When tetragonal Zn4Au3PdSr2 (P-4m2) is calculated with r²SCAN, the 11 component of the elastic stiffness tensor in Voigt notation is 103 GPa, the 12 component of the elastic stiffness tensor in Voigt notation is 49.6 GPa, the 13 component of the elastic stiffness tensor in Voigt notation is 73.5 GPa, the 33 component of the elastic stiffness tensor in Voigt notation is 90.6 GPa, the 44 component of the elastic stiffness tensor in Voigt notation is 19.7 GPa and the 66 component of the elastic stiffness tensor in Voigt notation is 4.7 GPa.
We ran r2SCAN+U on monoclinic Sn2Ti3Mn3O16 (Cm) and found that its electron band mass is 4.30 m_0.